DFT results

Formula; Symmetry; Case; Functional; Remark; Result
monoclinic HfO2; P21/c; nearest-neighbor Li_i–Sc_Hf pair, charge +1, spin 1/2, about C1 symmetry, nucleus: O with 3 Hf at 2.03 to 2.18 Å, 2.79 Å from the atom with the most spin; r2SCAN on HSE06 geometries; the sign means little, as η is near 1; quadrupolar coupling constant χ of oxygen-17 1.17 MHz
bare RuAl(110) surface; -; ordered monolayer of the sulfonic acid C18H38O3S (R-SO3H → RSO3* + ½ H2, R = octadecyl), 3.99 molecules per square nanometre, with 1 in the computational cell; rev-vdW-DF2; "not checked against measurements; r2SCAN+rVV10's magnetism here may be an artefact"; "energy of reaction per attached molecule starting from the unfunctionalised substrate and the gas (negative if downhill) -3.08 eV; SAM formation energy per area vs the unfunctionalized surface and gas-phase precursor (favorable when negative) -12.3 eV/nm²; bare-surface work function Φ_0 4.98 eV"
β-Si3N4(0001) surface terminated with 6.0 OH and 6.0 NH per nm²; -; band of the O-H stretch of OH bonded to Si (one mode per cell) at the reacting site after the step O-H* + HfCl4 → O-HfCl3* + HCl, A_cell = 1.5 nm²; rev-vdW-DF2; the product may have lower forms; bond length averaged over the stretching bonds 0.973 Å
perovskite CaTiO3 with 1 Nd for Ca and 1 Al for Ti in 8 formula units; -; one quasi-random cell, stress-free, space group P1, pseudocubic axes a ≤ b ≤ c; DFT-LDA; "the same calculation in r2SCAN+rVV10 missed its lab check; the perovskite cell's tilts and polarity may come from its cation order; the cell is polar, so this may be a frozen ferroelectric's response"; "soft-mode wavenumber along a 91 cm⁻¹; b-axis soft-mode frequency 116 cm⁻¹; wavenumber of the soft transverse optical phonon polarised along c 91 cm⁻¹; soft-mode fraction of the ionic dielectric constant along a 0.15; soft-mode fraction of the ionic dielectric constant along b 0.39; proportion of the ionic dielectric response along c arising from the soft phonon 0.10"
Al4Sb3As; P-43m; point defect Pd_Al, chemically ordered alloy; DD-RSH-CAM; -; 300 K emission peak width (FWHM) for capture of a CBM electron by the 0 charge state 0.23 eV
Ga2O3 with an amorphous structure; -; "O atom (bonded to 3 Ga; 2.55 Å from the defect) at interstitial H (charge +1; as a hydroxyl; nearest metals Ga at 2.4 Å, Ga at 2.7 Å, Ga at 3.1 Å, Ga at 3.3 Å and Ga at 3.3 Å)"; r²SCAN; "not checked against measurements; a learned potential made the glass; without the cell's charged background, about 0.2 eV higher per unit of positive charge; with the core hole its sign may differ"; "initial-state contribution to the O 1s binding energy shift from the average over O atoms in the defect-free film 0.09 eV; initial-state contribution to the O 1s binding energy shift, referenced to the same atom with no defect present 0.21 eV"
Si0.5Ge0.5(100)-(2×1), with one H on each dimer atom; -; etch step (*GeH)(*Si)2SiH + H(g) → (*Si)2SiH2 + *GeH• (H• breaking the Si-Ge dimer bond, from the Si side), at a site with one Si that starts bonded to H at 1.49, Si at 2.35, Si at 2.36 and Ge at 2.46 Å, whose 2.46 Å bond breaks, 1.22 nm² cell; HSE06-D3(BJ)//r2SCAN+rVV10 with a ωB97M-V cluster correction; "not checked against measurements; one random arrangement of the alloy"; product energy relative to the separated reactants -1.54 eV
amorphous phase of In-Ga-Zn-O with 3:2:1 cation stoichiometry; -; "O atom (bonded to 2 In and 2 Ga; 2.00 Å from the defect) at an O vacancy with one H 2.4 Å away (charge -1; as H on metal; the missing O was bonded to 1 In, 1 Ga and 2 Zn; the metals nearest to the vacant site are In at 1.7 Å, In at 1.9 Å, Ga at 2.5 Å, In at 2.5 Å and In at 3.4 Å)"; HSE06 on r2SCAN geometries; "such values missed their lab check; a learned potential made the glass; it may ionize in a larger cell; metals trap two of the electrons, and in HSE06 such forms are almost never as stable as charge +1"; ¹⁷O C_Q -4.86 MHz